Task: estimate the r2SCAN meta-GGA result for BaPd6Sb4 (space group P-6m2).
Answer: field gradient Vzz (Ba) -3.08 ×10²¹ V/m², field gradient's asymmetry (Ba) 0.00, quadrupole coupling size (Ba) 17.6 MHz and highest NQR line (Ba) 8.80 MHz

Q: What does HSE06 hybrid DFT give for KIn2PaCl8 (space group P2/m)?
A: The computed least direct gap is 1.80 eV, the computed band gap with spin-orbit coupling is 1.62 eV and the computed least direct gap with spin-orbit coupling is 1.63 eV.

Q: What does r²SCAN+U give for CrCo3La4O12 (space group P-1)?
A: The bulk modulus is 180 GPa.

Task: estimate the r2SCAN meta-GGA result for Ga4NiHo (space group Cmcm).
Answer: permittivity at 633 nm (ε1) -3.2 and permittivity at 633 nm (ε2) 28

Task: estimate the r2SCAN meta-GGA result for RhAuBi2 (space group P-3m1).
Answer: nearest neighbours (Rh–Au) 2.80 Å and nearest neighbours (Rh–Bi) 2.81 Å

Task: estimate the r²SCAN+rVV10 result for C8H16N2O2 (space group P21/c).
Answer: electrons per atom (filled shells, C 2p) 2.8, band centre from the valence band top (filled shells, C 2p) -4.56 eV, electrons per atom (filled shells, H 1s) 0.6, band centre from the valence band top (filled shells, H 1s) -4.83 eV, electrons per atom (filled shells, O 2p) 4.7 and band centre from the valence band top (filled shells, O 2p) -3.15 eV

Task: estimate the r2SCAN meta-GGA result for MnCo3Te4 (space group P-43m).
Answer: energy of formation -0.12 eV per atom

Task: estimate the r²SCAN+rVV10 result for CsHg2Br5 (space group P21/m).
Answer: shear modulus 6.2 GPa, Young's modulus 16.6 GPa, Poisson ratio 0.33, density 5.75 g/cm³, hydrostatic bulk modulus 16.0 GPa and universal anisotropy index 0.60

Task: estimate the r2SCAN meta-GGA result for PtRh (space group Pmmn).
Answer: site moments (Rh) 0.18 μB and site moments (Pt) 0.06 μB

Task: estimate the r2SCAN meta-GGA result for MnCo3N4 (space group I-42m).
Answer: width of hyperbolic range 0.00 eV and mean interband ε2 from 800 to 2500 nm 50

Q: What does r2SCAN meta-GGA give for MnCs3H5 (space group I4/mcm)?
A: The mean spins with what they induce (Mn) is 5 μB.

Task: estimate the r2SCAN meta-GGA result for AlGe (space group Imm2).
Answer: reflectance (450 nm) 44 %, reflectance (550 nm) 42 %, reflectance (633 nm) 53 % and reflectance (650 nm) 54 %

Task: estimate the r2SCAN meta-GGA result for Pt3Ni (space group Cmmm).
Answer: reflectance (450 nm) 69 %, reflectance (550 nm) 74 %, reflectance (633 nm) 75 % and reflectance (650 nm) 75 %

Task: estimate the r2SCAN meta-GGA result for ReMgRa2O6 (space group Fm-3m).
Answer: states at Fermi level with spin-orbit coupling 0.31 per eV per atom

Task: estimate the r2SCAN meta-GGA result for CoLuC (space group P42/mmc).
Answer: log moment slope with log volume 1.28 and hydrostatic bulk modulus 141 GPa

Task: estimate the r²SCAN+U+rVV10 result for C2H8N2O7V2Zn2 (space group P21).
Answer: energy of formation -1.16 eV per atom